According to PBEsol, GeTiO4 in Cmmm, orthorhombic (remark: doubtful) has a static permittivity of 65.3.
At the PBE level, zinc-blende GaN in F-43m shows a static permittivity of 11.0. Experiment gives it a static permittivity of 9.4 (zincblende, 300 K).
According to PBEsol, LaLuO3 in P3m1 has a static permittivity of 21.2. As measured, LaLuO3 (perovskite, Pnma) has a static permittivity of 22 (single crystal).
At the PBE level, ScGa2AlO6 in R3 shows a static permittivity of 17.0.